Computed values

## famatinite Cu3SbS4, substitutional Ga on the Sb site (GaSb), substitution level 1/4
r2SCAN results
density of states within about 0.4 eV of the Fermi level: 0.385 states/eV per atom

## anti-rutile dititanium nitride, (001) surface plane, thickness t = 7.5 Å
r2SCAN results
mean distance to the nearest neighbour: 2.002 Å
distance between the film's outermost nuclei: 5.994 Å
shortest distance between two atoms: 1.910 Å

## Hf4VN4 (space group I4/m)
r2SCAN+SOC results
remark: doubtful: it includes the strain energy of another functional's geometry
energy of formation: -1.60 eV/atom

## AuAsTe (space group Pnma, No. 62), neutral As self-interstitial (As_i), 24-site supercell
revTPSS results
density of states within about 0.4 eV of the Fermi level: 0.316 states/eV per atom

## HgZn2SSe2 (space group Cm), (010) surface, 8.0 Å film
r2SCAN+D4+SOC results
ionization energy: 5.90 eV

## InAl2N2As (space group Cm, No. 8), neutral Al monovacancy (VAl) (site 1 of 4), 36-site supercell
r2SCAN results
remark: doubtful: a label or description may not fit the structure that was computed
mean outward shift of the defect site's first shell of neighbours: 0.019 Å
largest shift of a host atom: 2.642 Å

## Ga4NPAs2 (space group Amm2), neutral As vacancy, 32-atom cell, from the pure elements
SevenNet-0 (machine-learned potential) results
defect formation energy: 1.33 eV

## CaV3O8 (space group C2/m, No. 12), (110) surface plane, thickness t = 4.7 Å
PET-OMat-S (machine-learned potential) results
surface energy: 0.38 J/m2